compound; case; functional; shortest central atom–ligand distance d(Ir–F) [Å]; longest Ir–F distance from the central atom to a ligand [Å]; minimum F-Ir-F angle [°]; θ_max(F–Ir–F) [°]
gaseous IrF6⁻; triplet, anion of: iridium hexafluoride; ωB97X-D3(BJ); 1.854; 1.901; 90; 180